ωB97X-D3(BJ) run on gaseous Al(NEtMe)2⁺, singlet, cation of: bis(ethylmethylamido)aluminium finished: net Hirshfeld charge on the Al atom = 0.68 e, Hirshfeld charge on each ethylmethylamido ligand = 0.16 e